| compound | symmetry | system | functional | remark | result |
|---|---|---|---|---|---|
| trigonal MgHfTiRu3 | P3m1 | - | r²SCAN | - | theoretical density 10.03 g cm⁻³; decomposition energy ΔEd (compound minus competing phases) 72 meV atom⁻¹; E_coh per atom 5.81 eV atom⁻¹; DOS at EF 0.66 per eV per atom |
| triclinic Co4Ga | P-1 | - | r²SCAN | the magnetic order is undecided | net magnetization 1.4 μB/atom |
| cubic BaPtSi | P213 | (110) slab | r²SCAN | - | electron work function 2.1 eV |
| MoZn4In8Sn3Sb16 | P-4m2 | (101) surface | r2SCAN+rVV10 | - | surface energy per unit area 0.7 J m-2 |
| orthorhombic NbAs | Pmmn | (001) slab | r²SCAN | - | surface energy per unit area 1.0 J m-2 |
| MgWN2 | P63/mmc | - | r2SCAN+rVV10 | - | net magnetization 0.0 μB/atom |
| orthorhombic HfTi2O6 | Pbcn | - | HSE06 | - | net magnetization 0.0 μB/atom |
| CrB-type CaSi | - | (010) slab | r²SCAN | on (010), nearest to Ca and Si | r2SCAN E_act for surface dissociation of NH3 (gas-phase initial state) 0.11 eV; r2SCAN E_act for NH3_ads dissociation 0.80 eV; r2SCAN transition-state energy for NH3 dissociation 0.11 eV; EFS(NH3 dissociation, adjacent fragments, r²SCAN) -0.57 eV |
| hexagonal Ti3V2Si3 | P63/mcm | (11-22) slab | r²SCAN | - | electron work function 4.1 eV |
| rhombohedral MgNiAl6V6O24(AsO4)2 | R3 | (0001) slab | r2SCAN+rVV10 | - | semi-local DFT ionization potential (IP) 9.26 eV; E_vac − E_CBM (semilocal DFT) 8.30 eV |
| monoclinic RbNa9Pt14Cu5Au | C2/m | - | r²SCAN | - | bulk modulus B 111 GPa |
| monoclinic ThOs2P2 | C2/c | - | r²SCAN | - | E_form of the lowest-energy stoichiometric antisite pair 3.41 eV |